Computed values

Within TASK on r2SCAN+rVV10 geometries, Te-site-doped 2H-MoTe₂ (P63/mmc) with an atomic ratio S/(Te + S) of 1% (2.6×10²⁰ cm⁻³) (bulk layered material, ordered neutral dopants, lattice constants fixed at pristine r2SCAN+rVV10 values, SOC neglected) (remark: not checked against measurements) is found to have a dopant scattering strength for electrons 0.00 eV from the band edge at scattering vector 0.71 Å⁻¹, as rms matrix element times cell volume of 18 eV Å³.
the reaction CH3CH2I* → CH2CH2I* + H* on Rh(111) precovered with 1.9 (EtCp) per nm² (1.57 nm² cell) was studied in rev-vdW-DF2 (remark: this method missed its lab check on clean surfaces' barriers; the barrier may be too high, as the path starts above the reactants' lowest state; any barrier to entering the layer is left out; only an estimate, as no saddle converged; a reactant or product has no intact minimum; further bonds break past the saddle), where its saddle-point energy with respect to the gaseous reactant equals -0.14 eV.
Within r2SCAN on HSE06 geometries, the Ta-Zr pair (Ta_{Hf}–Zr_{Hf}) in ferroelectric orthorhombic hafnium dioxide (charge -1, spin 1, about C1 symmetry, nucleus: Ta with 7 O at 2.12 to 2.30 Å, part of the defect and with the most spin) (remark: the electron may be partly the host's own) is found to have a Voronoi spin population of the atom of 1.240 electrons.
An O atom (bonded to 2 In and 1 Ga; 3.79 Å from the defect) at interstitial H (charge -1; as H on metal; nearest metals Ga at 1.5 Å, Ga at 2.2 Å, Ga at 2.6 Å, Ga at 3.2 Å and Ga at 3.3 Å) in a-In-Ga-O (cation ratio In:Ga = 1:5) was studied in r²SCAN (remark: not checked against measurements; a learned potential made the glass; usually not the lowest form at this charge; without the cell's charged background, about 0.2 eV higher per unit of positive charge; with the core hole its sign may differ), where its initial-state ΔBE(O 1s) vs. the O mean in the defect-free film equals -0.07 eV and its initial-state oxygen 1s core-electron binding energy minus that of the same atom without the defect equals 0.03 eV.
Within r2SCAN+rVV10, the reaction O-AlMeCl* + O → O-AlCl(CH2)* + OH (hydrogen abstraction by a radical; following O-H* + AlMe2Cl → O-AlMeCl* + CH4; the grafted Al is bonded to one O and two OH of the surface) on α-Al₂O₃(0001) hydroxylated to 15.3 bridging OH/nm² (computational cell spanning 1.37 nm^2) (remark: charges from the smooth valence density) is found to have a transition-state Bader charge of the reacting carbon atom of -0.64 e, a transition-state Bader charge of the reacting hydrogen atom of 0.06 e and a transition-state Bader charge of the reacting oxygen atom of -0.21 e.
Within DD-r2SCAN, the S-S pair (S_{Si}–S_{Si}) in Si (silicon) (energetically preferred configuration in each charge state) is found to have a relaxation volume at charge +1, Fermi level at the top of the valence band of -0.2 Å³, a charge-state +1 relaxation volume, Fermi level pinned to the conduction band edge of -2.9 Å³, a formation energy shift per percent of tensile biaxial (001) strain, q = +1, at E_F = E_V of 2 meV/%, a strain derivative of the defect formation energy for uniaxial stress along [110] (tensile strain positive), charge state +1, E_F at the VBM, minimum over defect orientations of -47 meV/% and a max ∂E_form/∂ε for [110] uniaxial stress, tension positive, maximum taken over orientations, charge state q = +1, ε_F = VBM of 48 meV/%.
the reaction SiH3CH3* → SiH2CH3* + H* on Si-terminated tetragonal WSi2(112) precovered with 4.0 N(CH3)2 per nm² (1.24 nm² cell) was studied in r2SCAN+rVV10//rev-vdW-DF2 (remark: not checked against measurements), where its reaction energy with each species adsorbed separately equals -0.67 eV.
polar orthorhombic (Pca21) Hf₀.₂₅Zr₀.₇₅O₂ with Al on 12.5% of the cation sites and compensating vacancies on 3.12% of the O sites (fully relaxed, one Zr₂₁Hf₇Al₄O₆₂ special quasirandom structure (SQS), single-domain, x_1 along the long axis and x_3 along P, with P referenced to fluorite) was studied in LDA (remark: not checked against measurements; a more distorted form of the stress-free polar phase is lower), where its elastic modulus C44 equals 76 GPa, its elastic modulus C55 equals 51 GPa and its elastic modulus C66 equals 92 GPa.
An In atom (with a share of the trapped electrons; neighbours O at 2.09, 2.13, 2.16 and 2.33 Å; nearest metal In at 3.02 Å; 4.16 Å from the defect) at interstitial H (charge -1; as a hydroxyl; nearest metals Ga at 2.3 Å, In at 2.6 Å, In at 2.7 Å, Ga at 2.7 Å and Ga at 2.7 Å) in a-In-Ga-O (cation ratio In:Ga = 1:1) was studied in HSE06 ΔSCF on r2SCAN geometries (remark: not checked against measurements; a learned potential made the glass; metals trap two of the electrons, and in HSE06 such forms are almost never as stable as charge +1; includes a lasting rearrangement of the glass; without the cell's charged background, about 0.2 eV higher per unit of positive charge), where its In 3d core-level binding energy shift relative to the In average in the defect-free film equals -0.52 eV.
Within HSE06, Sn on Si's site next to interstitial Na in alpha-quartz SiO2 (P3221) (charge 0, spin 1/2, about C1 symmetry, nucleus: Sn with 4 O at 1.99 to 2.05 Å, part of the defect and with the most spin) (remark: the isotropic part lacks core polarization) is found to have a tin-119 hyperfine tensor eigenvalue with the smallest absolute value of -14081 MHz, a ¹¹⁹Sn HFC tensor principal value (second largest in magnitude) of -14146 MHz and a largest-magnitude principal value of the ¹¹⁹Sn hyperfine tensor of -14801 MHz.
An O atom (bonded to 2 Ga and 2 Zn at 1.83 to 2.14 Å) in a-Ga-Zn-O (cation ratio Ga:Zn = 1:2) (undefected host, quenched structure no. 5) was studied in HSE06 on r2SCAN geometries (remark: such values missed their lab check; a learned potential made the glass; the sign means little, as η is near 1), where its C_Q (e²qQ/h) of ¹⁷O equals 1.89 MHz.
Within r²SCAN, cubic CoSi (cobalt monosilicide) (P2₁3) (B20 structure, (001)[010] slip system sheared, remaining stresses relaxed) is found to have a strain perpendicular to the slip plane at a shear strain of 16.4% of 2.2 %, a strain perpendicular to the slip plane at a shear strain of 17.5% of 2.5 % and a strain perpendicular to the slip plane at a shear strain of 21% of 3.7 %.
Within r2SCAN+rVV10, polar orthorhombic (Pca21) Hf₀.₅Zr₀.₅O₂ with Ga on 12.5% of the cation sites and compensating vacancies on 3.12% of the O sites (biaxially strained (+2%) (111) film, single Hf₁₄Zr₁₄Ga₄O₆₂ SQS, coherent polarization reversal, O-crossing path through Pbcm (cation planes traversed)) (remark: the polar phase is strongly distorted; includes an atom's hop to another site) is found to have an average anion displacement relative to the cations of 0.889 Å and an effective anion charge averaged over the switching path of -2.02 e.
the reaction (CH3)2NNH2* → CH3N(CH2)NH2* + H* on Ru(0001) precovered with 1.3 dmbd per nm² (1.59 nm² cell, dmbd: 2,3-dimethylbutadiene) was studied in RPBE//rev-vdW-DF2, where its activation energy (E_a) relative to the adsorbed reactant state equals 0.80 eV.
An O atom (bonded to O, and to Si of the surface; O-O 1.51 Å, O-surface Si 1.66 Å) of intact adsorbed O2 on Si₀.₅Ge₀.₅(100)-(2×1):Cl with one Cl per dimer atom (0.82 nm⁻² coverage) was studied in HSE06 ΔSCF on r2SCAN+rVV10 geometries (remark: not checked against measurements; one random arrangement of the alloy; at best metastable, as a reacted form is lower; a bond of the surface opens; less sure, as electrons probably drifted into a level that the hole pulls down), where its shift in O 1s core ionisation energy relative to oxygen attached to 2 H in H₂O gas equals -2.02 eV.
a short-circuited metal-insulator-metal stack of hexagonal wurtzite GaN(0001) with RuO₂-terminated SrRuO₃(001) on both sides (8 cation planes, cubic perovskite SrRuO₃ electrodes strained to the film, single domain) was studied in r2SCAN+rVV10 (remark: not checked against measurements; an electrode reconstructed; an interface reacted), where its polarization along the film normal for the mid-film geometry at zero electric field, with respect to the layered hexagonal structure equals 130.6 μC/cm², its electric displacement field at the center of the film equals 127.0 μC/cm² and its mid-film strain along the film normal, referenced to bulk with identical in-plane lattice constants equals -0.2 %.
Within harmonic transition-state theory on optB88-vdW//rev-vdW-DF2, the O-transfer step from adsorbed CCHCHCHCO to the Pt(111) surface, CCHCHCHCO* → CCHCHCHC* + O* (remark: the same calculation in rev-vdW-DF2 missed its lab check on barriers) is found to have a 200 °C forward rate constant, log10(k/s⁻¹) of -9.8, a 300 °C forward rate constant, log10(k/s⁻¹) of -5.8, a 400 °C forward rate constant, log10(k/s⁻¹) of -2.9 and a log10 of the backward rate constant in site⁻¹ s⁻¹ at 300 °C and unit coverages of -1.3.
An O atom (bonded to 3 In and 1 Zn; 3.05 Å from the defect) at an O vacancy with one H 3.8 Å away (charge -1; as H on metal; the missing O was bonded to 3 In and 1 Zn; the metals nearest to the vacant site are Zn at 1.8 Å, In at 1.8 Å, In at 2.2 Å, Zn at 2.9 Å and In at 3.2 Å) in a-In-Zn-O (cation ratio In:Zn = 2:1) was studied in HSE06 on r2SCAN geometries (remark: such values missed their lab check; a learned potential made the glass; it may ionize in a larger cell; metals trap two of the electrons, and in HSE06 such forms are almost never as stable as charge +1; the sign means little, as η is near 1), where its C_Q (e²qQ/h) of ¹⁷O equals 2.15 MHz.
gaseous ZrCp(NMe2) (name: (cyclopentadienyl)(dimethylamido)zirconium) was studied in CCSD(T)//ωB97X-D3(BJ) (remark: not checked against measurements), where its VIE equals 5.58 eV and its adiabatic ionisation energy to the rearranged cation equals 5.21 eV.
Within RPBE//r2SCAN+rVV10, the etch step I(g) → I (on its neighbour Ge), with the surface's Ge-Ge (the named bond) parted, and Ge-H formed (the first reaction of I• near the Ge-Ge dimer bond of (*Ge)2(*GeH)GeI) on germanium (100)-(2×1) with a single hydrogen on each dimer atom (in-plane supercell area: 1.28 nm2) (remark: r2SCAN+rVV10 missed its lab check on barriers; a barrierless path may exist; another bond may react more easily; semilocal DFT tends to lower or remove radicals' barriers) is found to have a barrier height measured from the adsorbed state of 0.22 eV.
the gas-phase dissociation Ta(vinyl)Cl4 → TaCl4 + C2H3 was studied in CCSD(T)//ωB97X-D3(BJ) (remark: not checked against measurements), where its ΔE_diss(0 K) equals 2.74 eV.
One Kr atom in LaAlO₃ in the amorphous state was studied in rev-vdW-DF2 on r2SCAN+rVV10 geometries (remark: not checked against measurements; a learned potential made the glass; in some cells a lower path may be missing, or what the saddle joins is unconfirmed, or the barrier is only a lower bound for its path), where its overall permeation barrier along the optimal minimum-energy path (MEP) through the glass, referenced to the isolated gas species (5-cell median) equals 4.27 eV.
Within HSE06 on r2SCAN geometries, an H atom (neighbours Ga at 1.72 Å (which has 3 O), Ga at 1.74 Å (4 O); nearest O at 2.69 and 2.82 Å) at an O vacancy holding one H (charge 0; as H on metal; the missing O was bonded to 2 Ga and 1 Zn; nearest metals Ga at 1.8 Å, Ga at 1.9 Å, Zn at 3.3 Å, Ga at 3.3 Å and Ga at 3.3 Å) in a-Ga-Zn-O (cation ratio Ga:Zn = 2:1) (remark: a learned potential made the glass; the structure isn't a minimum in HSE06; it may ionize in a larger cell; this form is never the stable one in HSE06) is found to have a N_s↑ − N_s↓ in the atom's PAW sphere of 0.002 electrons.
Within ωB97M-V/SMD//B3LYP-D4, the first intermediate in the aqueous oxidation of the Si-Si bond of Si(OH)3-SiH2CH3 (a cluster model of carbon-doped silicon) by peracetic acid (3 further explicit waters, etchant at 1 mol/L, multistep oxidation; at this point: adduct) is found to have a Si-Si WBO (bond to leaving group) of 0.82, an intrinsic atomic orbital partial charge on the central silicon atom of 1.50 e and a net atomic charge of the leaving Si from IAO population analysis of 0.52 e.